Simulation summary

Within HSE06 on r²SCAN+rVV10 geometries, a CuInP2S6-type monolayer of CuGaP2Se6 (relaxed from a polar starting point, upward polarization) (remark: not checked against measurements; another form is lower than the polar one) is found to have a calculated energy band gap of 1.9 eV. La-substituted m-phase Hf0.25Zr0.75O2 (P21/c) with a La cation fraction of 12.5% and a compensating O-vacancy fraction of 3.12% (unstressed, disorder represented by a single Zr21Hf7La4O62 quasirandom cell) was studied in DFT (PBEsol) (remark: not checked against measurements), where its calculated energy band gap (counting any defect levels) equals 3.6 eV. NaCl-type Al0.75Sc0.25N with 4.17% Mg and 4.17% Si substitution on the cation sublattice (unstressed, disorder represented by a single Al32Sc12Si2Mg2N48 quasirandom cell) was studied in r2SCAN meta-GGA (remark: the same calculation in HSE06 missed its lab check), where its calculated energy band gap (counting any defect levels) equals 2.2 eV. polar orthorhombic (Pca21) ZrO2 with Sc on 6.25% of the cation sites and W on 3.12% of the cation sites (stress-free, one quasi-random Zr29Sc2WO64 cell, uniform polarization reversal through the tetragonal structure) was studied in HSE06 on r²SCAN+rVV10 geometries, where its calculated energy band gap (at the transition state) equals 4.3 eV. Within DD-PBE0 on r²SCAN+rVV10 geometries, a TiO2/SnO2 superlattice (anatase structure, (100) orientation) (2 and 1 cation planes in turn, stress-free, space group Imma) (remark: not checked against measurements) is found to have a calculated energy band gap of 4.2 eV. planar-constrained hexagonal h-GaN with 4.17% of the cations replaced by Sr and 4.17% by Hf (unstressed, disorder represented by a single Ga44Sr2Hf2N48 quasirandom cell) was studied in HSE06 on r²SCAN+rVV10 geometries (remark: this method missed its lab check), where its calculated energy band gap (counting any defect levels) equals 2.5 eV. Within HSE06 on r²SCAN+rVV10 geometries, wurtzite Al0.67Sc0.33N co-doped with Ca (8.33% of cation sites) and Ti (8.33% of cation sites) (0 GPa, one Al24Sc16Ti4Ca4N48 quasirandom supercell, lowest of the unconstrained ferroelectric switching paths found, 48 formula units) is found to have a calculated energy band gap (at the transition state) of 2.0 eV. polar orthorhombic (Pca21) HfO2 with Ba on 6.25% of the cation sites and compensating vacancies on 3.12% of the O sites ((001) film at -2% biaxial strain, one quasi-random Hf30Ba2O62 cell) was studied in HSE06 on r²SCAN+rVV10 geometries (remark: not checked against measurements), where its calculated energy band gap (counting any defect levels) equals 5.5 eV. ZnS (wurtzite, P6_3mc) (at its own relaxed lattice constants) was studied in HSE06 on r²SCAN+rVV10 geometries (remark: this method missed its lab check), where its calculated energy band gap equals 3.5 eV. Within DD-PBE0 on r²SCAN+rVV10 geometries, BaZrO3 perovskite with 2 Er on Zr sites and 1 oxygen vacancy per 8 f.u. (stress-free orthorhombic cell (Pmm2), most stable ordering examined) (remark: not checked against measurements; 4f levels left out) is found to have a calculated energy band gap of 4.4 eV. Within DFT (PBEsol), B/La co-doped zinc-blende AlN (12.5% B and 12.5% La, as fractions of cation sites) (unstressed, disorder represented by a single Al36B6La6N48 quasirandom cell) (remark: the same calculation in HSE06 missed its lab check) is found to have a calculated energy band gap (counting any defect levels) of 2.1 eV. Within DD-PBE0 on r²SCAN+rVV10 geometries, anatase TiO2:Dy,F (1 Dy replacing Ti, 1 F replacing O, 16-formula-unit cell) (lowest-energy ordering sampled, stress-free Pm structure) (remark: not checked against measurements; functionals give different space groups; 4f levels left out) is found to have a calculated energy band gap of 3.6 eV. Within r²SCAN+rVV10, antipolar orthorhombic (Pbca) HfO2 with Y on 12.5% of the cation sites, Ti on 6.25% of the cation sites and compensating vacancies on 3.12% of the O sites (stress-free, one quasi-random Hf26Y4Ti2O62 cell) (remark: not checked against measurements) is found to have a calculated energy band gap (counting any defect levels) of 3.1 eV. polar o-Hf0.5Zr0.5O2 with 12.5% of the cations replaced by Ga and 3.12% of the O sites left vacant as compensation ((001)-oriented film at -2% epitaxial strain, biaxial, one Hf14Zr14Ga4O62 special quasirandom structure, uniform switching through the Pbcm phase, oxygen ions passing through the cation planes) was studied in HSE06 on r²SCAN+rVV10 geometries (remark: includes an atom's hop to another site), where its calculated energy band gap (at the transition state) equals 5.2 eV.